DFT results

r2SCAN+rVV10 predicts that a cubic-derived (Fm-3m) HfO₂ (100) film with 5 layers of metal ions and vacuum on both sides (clean surface, symmetry-constrained) (remark: this method missed its lab check; keeps its phase only while its symmetry is held) has an expansion (+) or contraction (−) of the 1–2 cation layer spacing relative to bulk (numbering starts at the outermost layer, both faces averaged) of 2.9 % and an expansion (+) or contraction (−) of the 2–3 cation layer spacing relative to bulk (numbering starts at the outermost layer, both faces averaged) of 0.8 %. r2SCAN+rVV10 gives an unsupported 6-cation-layer (100) slab cleaved from ferroelectric o-Hf₀.₅Zr₀.₅O₂ (Pca21) (polar axis: c, cation order: alternating Hf/Zr planes, in-plane lattice: relaxed, areas: as cut, adsorbates: none, face labels: by as-cut polarization) (remark: this method missed its lab check; the film left that phase as it relaxed, and what it became depends on the search) a relaxation of the metal-layer spacing d_1,2 compared with the bulk crystal (first layer on the positive side of the polarization) of -6.4 %, a relaxation of the metal-layer spacing d_2,3 compared with the bulk crystal (first layer on the positive side of the polarization) of 4.4 %, a relaxation of the metal-layer spacing d_3,4 compared with the bulk crystal (first layer on the positive side of the polarization) of -6.8 %, a relaxation of the metal-layer spacing d_4,5 compared with the bulk crystal (first layer on the positive side of the polarization) of 4.4 % and a relaxation of the metal-layer spacing d_5,6 compared with the bulk crystal (first layer on the positive side of the polarization) of -6.4 %. r2SCAN+rVV10 gives a vacuum-separated ZrO₂ (001) slab containing 12 cation layers and constructed from the monoclinic structure (space group P21/c) (clean surface) (remark: this method missed its lab check) an expansion (+) or contraction (−) of the 1–2 cation layer spacing relative to bulk (numbering starts at the outermost layer, both faces averaged) of 1.7 %, an expansion (+) or contraction (−) of the 2–3 cation layer spacing relative to bulk (numbering starts at the outermost layer, both faces averaged) of 1.2 %, an expansion (+) or contraction (−) of the 3–4 cation layer spacing relative to bulk (numbering starts at the outermost layer, both faces averaged) of 0.7 %, an expansion (+) or contraction (−) of the 4–5 cation layer spacing relative to bulk (numbering starts at the outermost layer, both faces averaged) of 0.5 %, an expansion (+) or contraction (−) of the 5–6 cation layer spacing relative to bulk (numbering starts at the outermost layer, both faces averaged) of 0.3 % and an expansion (+) or contraction (−) of the 6–7 cation layer spacing relative to bulk (numbering starts at the outermost layer, both faces averaged) of 0.2 %.